HfS2(P-3m1):Re_Hf 4.17%, 6.2×10²⁰ cm⁻³, layered crystal in bulk form, neutral dopant superlattice, r2SCAN+rVV10 cell parameters of the undoped host, SOC excluded / r2SCAN on r2SCAN+rVV10 geometries (remark: not checked against measurements) / Re contribution to the conduction band minimum 17 % / conduction-band-edge spin splitting ΔE_c (minority − majority) -0.211 eV